compound	symmetry	case	theory	remark	result
intermetallic NbCo₄Al₅	P4/mmm, no. 123	neutral missing niobium atom, pure-element reservoirs, 40-atom supercell	DFT-PBEsol	-	energy of formation 1.87 eV
Ca₃SeC₃(112̄0) surface	P6̄m2, no. 187	slab thickness = 4.0 Å	TASK	-	ionization potential 2.76 eV
Ag₂MnGeS₄	I4̄, no. 82	neutral missing manganese atom, pure-element reservoirs, 32-atom supercell	OFR2	doubtful: it includes the strain energy of another functional's geometry	energy of formation 2.71 eV
Ti₄MoC₄N	R3̄m, no. 166	molybdenum-site bismuth, substitution level 1/4	DFT (r2SCAN)	-	density of states N(E) averaged over approximately EF ± 0.4 eV 0.329 states/eV per atom
barium strontium gallium silicide (BaSr₂Ga₂Si₂)	Immm, no. 71	-	hybrid DFT (HSE06)	doubtful: it includes the strain energy of another functional's geometry	ΔEf -0.51 eV per atom
cadmium bromide (CdBr₂)	-	two-dimensional crystal	DFT-PBEsol	-	EA 3.86 eV
Cd₄Zn₄S₅Te₃	P3m1, no. 156	neutral missing zinc atom (next to 3 S and 1 Te), 48-atom simulation cell	r²SCAN+D3(BJ)	doubtful: the moment doesn't fit the electron count, so bands are partly filled on this k-mesh	total spin magnetic moment of the cell 1.109 μB; maximum local spin moment 0.162 μB
intermetallic Nb₂IrPd	-	(110)-cut slab, about 8 Å thick, with titanium in place of the outermost niobium	vdW-DF2	-	computed electronic band gap 0.00 eV